Crystal & System & Theory & Remark & Result \\
\hline
Re(0001) with 1.0 O per nm² on its terrace & etch step *ReO + *O → ReO2(g) (the Re is an adatom, and takes O from the terrace), 1.05 nm² cell & r2SCAN+rVV10 & - & Bader charge on the reacting O atom in the transition state -1.09 e \\
Cu$_2$O(100) with 5.6 bridging OH/nm² (model of native copper oxide) & reaction O-H* + hexyne → O-(hexyne·H)* (hexyne = 3-hexyne), 1.43 nm² cell & r2SCAN+rVV10 & - & Bader charge on the reacting O atom in the transition state -1.10 e; Bader charge on the reacting C atom in the transition state -0.25 e \\
amorphous SiO$_2$ with 4.1 OH/nm² & reaction O-H* + WCl5 → O-WCl4* + HCl at a full inhibitor layer of acetic acid (bound by AcOH + OH* → C2H3O2* + H2O; 3.4 per nm²), 1.45 nm² cell & r2SCAN+rVV10 & one patch of a glass that a learned potential made; the slab has a lower form & Bader charge on the reacting O atom in the transition state -1.46 e; Bader charge on the reacting H atom in the transition state 0.42 e; Bader charge on the reacting W atom in the transition state 2.38 e; Bader charge on the reacting Cl atom in the transition state -0.38 e \\
amorphous Si$_3$N$_4$ with 4.3 NH$_2$ and 4.3 NH per 100 Å² of surface & reaction [C2H3O2]* + Mo(cht)(CO)3 → [C2H3O2]Mo(cht)(CO)2* + CO (Mo(cht)(CO)3 = tricarbonyl(cycloheptatriene)molybdenum) at a full inhibitor layer of acetic acid (bound by AcOH + NH2* → C2H3O2* + NH3; 4.3 per nm²), less one molecule per cell,, 1.16 nm² cell & r2SCAN+rVV10 & an unconfirmed saddle; one patch of a glass that a learned potential made; the slab has a lower form & Bader charge on the reacting O atom in the transition state -1.26 e; Bader charge on the reacting Mo atom in the transition state 1.40 e; Bader charge on the reacting C atom in the transition state 1.07 e \\
amorphous Al2O3 with 7.2 OH per nm² & reaction O-H* + MoCp2H2 → O-MoH2(C5H5)* + CpH (MoCp2H2 = bis(cyclopentadienyl)dihydridomolybdenum) at a full inhibitor layer of bis(dimethylamino)dimethylsilane (bound by SiMe2(NMe2)2 + H* → SiC4H12N* + C2H7N; 1.8 per nm²), 1.11 nm² cell & r2SCAN+rVV10 & one patch of a glass that a learned potential made; the slab has a lower form & Bader charge on the reacting O atom in the transition state -1.37 e; Bader charge on the reacting H atom in the transition state 0.40 e; Bader charge on the reacting Mo atom in the transition state 1.53 e; Bader charge on the reacting C atom in the transition state -0.18 e \\
amorphous HfO$_2$ with 6.7 OH/nm² & reaction O-H* + MoO2Cl2 → O-MoO2Cl* + HCl at a full inhibitor layer of butanethiol (bound by BuSH + OH* → C4H9S* + H2O; 3.3 per nm²), less one molecule per cell,, 1.19 nm² cell & r2SCAN+rVV10 & one patch of a glass that a learned potential made & Bader charge on the reacting O atom in the transition state -1.22 e; Bader charge on the reacting H atom in the transition state 0.59 e; Bader charge on the reacting Mo atom in the transition state 2.57 e; Bader charge on the reacting Cl atom in the transition state -0.70 e \\
W(110) + 3.5 O nm⁻² (terrace) & etch step *WO2 + *O → WO3(g) (the W is an adatom, and takes O from the terrace), 1.13 nm² cell & r2SCAN+rVV10 & - & Bader charge on the reacting O atom in the transition state -1.15 e \\
clean TiN(100) & reaction [C4H9O3P]H* + Hf(NMe2)4 → [C4H9O3P]Hf(NMe2)3* + HNMe2 (Hf(NMe2)4 = tetrakis(dimethylamido)hafnium) at a full inhibitor layer of butylphosphonic acid (bound by BuPO3H2 → PC4H10O3* + ½ H2; 5.6 per nm²), less one molecule per cell,, 1.78 nm² cell & r2SCAN+rVV10 & an unconfirmed saddle & Bader charge on the reacting O atom in the transition state -1.55 e; Bader charge on the reacting H atom in the transition state 0.41 e; Bader charge on the reacting Hf atom in the transition state 2.40 e; Bader charge on the reacting N atom in the transition state -1.17 e \\
amorphous TiO2 with 4.1 OH per nm² & reaction Ru(tmm)(CO)3 → Ru(tmm)(CO)2* + CO (Ru(tmm)(CO)3 = tricarbonyl(trimethylenemethane)ruthenium) at a full inhibitor layer of trimethoxy(propyl)silane (bound by Si(nPr)(OMe)3 + H* → SiC5H13O2* + CH4O; 2.0 per nm²), 1.46 nm² cell & r2SCAN+rVV10 & one patch of a glass that a learned potential made & Bader charge on the reacting O atom in the transition state -1.09 e; Bader charge on the reacting Ru atom in the transition state 0.86 e; Bader charge on the reacting C atom in the transition state 1.21 e \\
bare Ru(0001) & reaction RuO4 → RuO3* + O* at a full inhibitor layer of thiophene (bound by thiophene → C4H4S*; 2.5 per nm²), 1.57 nm² cell & r2SCAN+rVV10 & an unconfirmed saddle & Bader charge on the reacting O atom in the transition state -0.92 e \\
amorphous Si$_2$N$_2$O functionalized with NH$_2$ at 1.7/nm², OH at 3.4/nm² and NH at 3.4/nm² & reaction O-[C3H9Si]* + MoCl5 → O-MoCl4* + [C3H9Si]Cl at a full inhibitor layer of (dimethylamino)trimethylsilane (bound by SiMe3(NMe2) + H* → SiC3H9* + C2H7N; 2.5 per nm²), less one molecule per cell,, 1.18 nm² cell & r2SCAN+rVV10 & one patch of a glass that a learned potential made; the slab has a lower form & Bader charge on the reacting O atom in the transition state -1.51 e; Bader charge on the reacting Si atom in the transition state 2.89 e; Bader charge on the reacting Mo atom in the transition state 2.17 e; Bader charge on the reacting Cl atom in the transition state -0.48 e \\
hydroxylated (-111) surface of monoclinic ZrO$_2$, with 4.5 bridging OH groups per nm² & reaction O-H* + Ru(tmm)(CO)3 → O-Ru(CO)3(tmm·H)* (Ru(tmm)(CO)3 = tricarbonyl(trimethylenemethane)ruthenium) at a full inhibitor layer of 3-hexyne (bound by hexyne + H* → C6H11*; 3.0 per nm²), less one molecule per cell,, 1.33 nm² cell & r2SCAN+rVV10 & the reference layer relaxed to a lower form & Bader charge on the reacting O atom in the transition state -1.26 e; Bader charge on the reacting H atom in the transition state 0.24 e; Bader charge on the reacting Ru atom in the transition state 0.98 e; Bader charge on the reacting C atom in the transition state -0.19 e \\
amorphous Ta$_2$O$_5$ with 4.7 OH/nm² & reaction Mo(CO)6 → Mo(CO)5* + CO, 1.27 nm² cell & r2SCAN+rVV10 & one patch of a glass that a learned potential made; the slab has a lower form & Bader charge on the reacting O atom in the transition state -1.24 e; Bader charge on the reacting Mo atom in the transition state 1.48 e; Bader charge on the reacting C atom in the transition state 1.15 e \\
amorphous InGaZnO$_4$ with 6.9 OH/nm² & reaction O-H* + Ru(EtCp)2 → O-Ru(EtCp)* + EtCpH (Ru(EtCp)2 = bis(ethylcyclopentadienyl)ruthenium) at a full inhibitor layer of butanethiol (bound by BuSH + OH* → C4H9S* + H2O; 5.2 per nm²), less one molecule per cell,, 1.16 nm² cell & r2SCAN+rVV10 & a spectator ligand has slipped on or left its metal; one patch of a glass that a learned potential made; the reference layer relaxed to a lower form; the slab has a lower form & Bader charge on the reacting O atom in the transition state -1.22 e; Bader charge on the reacting H atom in the transition state 0.20 e; Bader charge on the reacting Ru atom in the transition state 0.79 e; Bader charge on the reacting C atom in the transition state -0.09 e \\
hydroxylated β-Ga$_2$O$_3$ substrate, (010) face, OH site density 5.8 nm^-2 (terminal) and 5.8 nm^-2 (bridging) & reaction O-H* + (O)2GaMe* → (O)3Ga* + CH4 (later ligand exchange; following O-H* + GaMe3 → O-GaMe2* + CH4 and then O-H* + O-GaMe2* → (O)2GaMe* + CH4; the grafted Ga is bonded to two O and two OH of the surface), 1.37 nm² cell & r2SCAN+rVV10 & - & Bader charge on the reacting O atom in the transition state -1.29 e; Bader charge on the reacting H atom in the transition state 0.42 e; Bader charge on the reacting Ga atom in the transition state 1.92 e; Bader charge on the reacting C atom in the transition state -0.46 e \\